Simulation summary

r2SCAN+rVV10 run on isolated Ta adatom on Pt(100) (remark: the adatom is metastable, as it's lower once it enters or rearranges the surface) finished: energy change on exchange with a surface atom = -0.924 eV
r2SCAN+rVV10 run on isolated Cu adatom on Au(100) finished: energy change on exchange with a surface atom = 0.050 eV